ωB97X-D3(BJ) run on gas-phase transition state leading from Pt(CH3)2(CO) and N2H4 to the oxidative-addition product Pt(CH3)2(NH2)2(CO), on the singlet potential energy surface (remark: spin-contaminated) finished: breaking N-N bond distance = 2.02 Å, Mayer bond index of the cleaving N–N bond = 0.57, Pt-N distance of the shorter forming bond = 2.10 Å, Mayer bond order of the shorter incipient Pt-N bond = 0.55, transition-state Pt-N separation for the longer forming bond = 2.23 Å, platinum–nitrogen Mayer bond order, longer forming bond = 0.46